DFT results

Calculations on IrTeCl in P3m1 with HSE06+D3(BJ) yield an effective mass of electrons of 0.69 m_0.
Calculations on SrLi2Te2 in I4/mmm with r2SCAN (remark: doubtful) yield an effective mass of electrons of 0.36 m_0.